Computed values

a free-standing (-111) film of 5 cation layers cut from monoclinic (P21/c) HfO2, with 2 H2O taken up on each face per 44 Å² cell by r2SCAN+rVV10 (remark: not checked against measurements; sensitive to the arrangement of H) => magnitude of the difference between its faces' vacuum levels 0.00 eV, change in ionisation energy from the bare film (from the bulk band edge, mean of both faces) -0.74 eV
a free-standing (101) film of 4 cation layers cut from anatase (I41/amd) TiO2, 2×1 cell, with 2 × (O replaced by NH) on each face per 39 Å² cell by r2SCAN on r2SCAN+rVV10 geometries (remark: not checked against measurements; sensitive to the arrangement of H) => magnitude of the difference between its faces' vacuum levels 0.01 eV
a free-standing (111) film of 5 cation layers cut from monoclinic (P21/c) ZrO2, with 3 H2O taken up on each face per 49 Å² cell by r2SCAN on r2SCAN+rVV10 geometries (remark: not checked against measurements; sensitive to the arrangement of H) => magnitude of the difference between its faces' vacuum levels 0.00 eV
freestanding (110)-oriented tetragonal Hf0.5Zr0.5O2 (P42/nmc) thin film with a thickness of 6 cation layers, indexed with a = 3.6 Å, b = 3.6 Å, c = 5.2 Å, alternating Hf/Zr layers, coverage of 1 NH3 per 26 Å² surface cell on each side by r2SCAN on r2SCAN+rVV10 geometries (remark: not checked against measurements; it may have no barrier to the lower form; sensitive to the arrangement of H; only metastable) => magnitude of the difference between its faces' vacuum levels 0.00 eV
freestanding (11-20)-oriented α-Al2O3 (corundum structure, R-3c) film 6 cation layers thick, 2 adsorbed HCl per face per 36 Å² surface unit cell, indices based on a 4.8 × 4.8 × 13.0 Å unit cell by r2SCAN on r2SCAN+rVV10 geometries (remark: not checked against measurements; sensitive to the arrangement of H) => magnitude of the difference between its faces' vacuum levels 0.01 eV
freestanding (0001)-oriented α-Ga2O3 (corundum structure, R-3c) film 6 cation layers thick, 1 adsorbed H2O per face per 22 Å² surface unit cell, indices based on a 5.0 × 5.0 × 13.4 Å unit cell by r2SCAN+rVV10 (remark: not checked against measurements; sensitive to the arrangement of H) => magnitude of the difference between its faces' vacuum levels 0.01 eV, change in ionisation energy from the bare film (from the bulk band edge, mean of both faces) 0.77 eV